DFT results

formula & space group & system & method & remark & result \\
\hline
ScInW2O8 & P-3m1, trigonal & - & N12 & doubtful: it includes the strain energy of another functional's geometry & formation energy per atom -2.24 eV atom⁻¹ \\
Mg3Y3PtCu2 & P-62m, hexagonal & - & r2SCAN & - & cell length a 7.348 Å; lattice parameter c 4.124 Å; density 5.700 g/cm^3; average nearest-neighbor distance 2.843 Å; mean bond length at the Mg site for 12-fold coordination 3.100 Å \\
CaZrMn4Si4 & P4/mmm, tetragonal & Al_Si (site 2 of 2), sublattice concentration 1/16 & r2SCAN & - & mean density of states in a window of roughly ±0.4 eV centred on E_F 0.489 states/eV per atom; total magnetic moment per cell 37.46 μB; largest local spin magnetic moment μ_spin 2.666 μB \\
La2Pd2Pb & P4/mbm, tetragonal & Au_Pd, sublattice concentration 1/12 & HSE06 & - & mean density of states in a window of roughly ±0.4 eV centred on E_F 0.475 states/eV per atom \\
SrLa4Pt4 & I4/m, tetragonal & - & SevenNet-l3i5 (machine-learned potential) & - & Hill shear modulus 11.22 GPa; Young's modulus (Voigt–Reuss–Hill average) 31.16 GPa; C11 60.61 GPa; C12 37.76 GPa; C13 35.49 GPa; C33 85.64 GPa \\
CaLaCo4 & F-43m, cubic & V_La^×, 24-atom simulation cell, with respect to the elemental phases & HSE06 & doubtful: it includes the strain energy of another functional's geometry & ΔE_f -2.37 eV \\
Au5Ag4Zn & P4/mmm & (110) surface, 8.1 Å film & r²SCAN+SOC & doubtful: it includes the strain energy of another functional's geometry & E_surf 1.08 J m-2 \\
ScI3 & R-3, rhombohedral & free-standing 2D crystal, number of layers: 3 & HSE06+D3 & - & cleaving energy 0.14 J m-2 \\
HfGeSe & P4/nmm & (100) surface, 11.1 Å film & PBEsol & - & E_surf 1.38 J m-2 \\
Fe2Rh2Pt5 & Fmmm, orthorhombic & - & PBEsol & - & magnetic moment per atom 0.89 μ_B/atom \\
Sr2CdO3 & P-3m1, trigonal & - & MACE-MPA-0 (machine-learned potential) & - & average volume per atom 16.1 Å3/atom \\
(110) Co4ZnAl5 surface & P4/mmm, tetragonal & thickness t = 4.0 Å & r2SCAN & - & mean density of states in a window of roughly ±0.2 eV centred on E_F 0.874 states/eV per atom \\
Hf5In3 & P4/mmm, tetragonal & - & MACE-MPA-0 (machine-learned potential) & - & average volume per atom 22.2 Å3/atom \\
Mg3MnN3 & P-3, trigonal & Mg_i^×, cell size N_atoms = 42 & HSE06 & - & computed widest band gap in the vicinity of the Fermi level 0.652 eV; computed energy of the lowest unoccupied state relative to the highest occupied state 0.181 eV; total magnetic moment per cell 0.000 μB; largest local spin magnetic moment μ_spin 2.277 μB \\
BaSr4Ca4 & I4/mmm & La substituting for Sr, 1 in 12 & r²SCAN+SOC & - & mean density of states in a window of roughly ±0.4 eV centred on E_F 1.285 states/eV per atom \\
CoPt2Ni & Pmm2 & (110) surface, 8.6 Å film & HSEsol & doubtful: it includes the strain energy of another functional's geometry & E_surf 1.71 J m-2 \\
Bi2PoSe2 & R3m, rhombohedral & free-standing 2D crystal, number of layers: 2 & HSE06+D3(BJ) & - & computed bandgap 0.47 eV \\
Au2Sb & P63/mmc & Si substituting for Sb, 1 in 8 & r²SCAN+D3(BJ) & - & mean density of states in a window of roughly ±0.4 eV centred on E_F 0.352 states/eV per atom \\
IrPd2Te6 & P-31m, trigonal & - & vdW-DF2 & - & mean density of states in a window of roughly ±0.2 eV centred on E_F 0.413 states/eV per atom \\
(001) Ca3Co4Ga2 surface & C2/m, monoclinic & thickness t = 7.7 Å & HSE06 & - & largest local spin magnetic moment μ_spin 1.883 μB \\
Ba2MgGa7 & P-4m2 & Sn substituting for Mg, 1 in 4 & LDA & - & mean density of states in a window of roughly ±0.4 eV centred on E_F 0.297 states/eV per atom \\
(100) PbO2 surface & Pnma, orthorhombic & thickness t = 8.1 Å & MACE-MPA-0 (machine-learned potential) & - & E_surf 0.50 J m-2 \\
(010) Sr2Ni2As2N surface & C2/m, monoclinic & thickness t = 5.9 Å & HSE06 & - & mean density of states in a window of roughly ±0.2 eV centred on E_F 0.407 states/eV per atom \\
(010) LaCrSe3 surface & Pnma, orthorhombic & thickness t = 3.9 Å & r2SCAN & - & largest local spin magnetic moment μ_spin 3.024 μB \\
Pb4CdSTe4 & R-3m & (11-20) surface, 6.6 Å film & r²SCAN+rVV10 & - & computed smallest valence-to-conduction band gap at the same k-point 0.493 eV \\
SnTe3 & P4/nmm & (001) surface, 12.9 Å film & r2SCAN & - & E_surf 0.10 J m-2 \\
Sn2Si6C7Ge & R3m, rhombohedral & V_Sn^× (site 1 of 2), 48-atom simulation cell, with respect to the elemental phases & HSE06 & doubtful: it includes the strain energy of another functional's geometry & ΔE_f 5.00 eV \\
Mg2ZnO3 & Cmmm & (010) surface, 6.4 Å film & HSE06 & - & computed bandgap 2.98 eV \\
Nb2GaC MAX phase & P63/mmc & O substituting for C, 1 in 8 & HSE06 & - & mean density of states in a window of roughly ±0.4 eV centred on E_F 0.340 states/eV per atom \\
Cu2ZnGeTeSe3 & P1 & - & HSE06 & doubtful: it includes the strain energy of another functional's geometry & formation energy referenced to the I-4 phases of Cu2ZnGeTe4 and Cu2ZnGeSe4 12.24 meV atom⁻¹ \\
Mg3ZrIr4 & P4/mmm, tetragonal & Pt_Ir, sublattice concentration 1/16 & r2SCAN & - & ΔE_sub -0.95 eV \\
Ga4S4TeSe & Imm2 & - & HSE06 & doubtful: two programs disagree under PBEsol & average nearest-neighbor distance 2.326 Å \\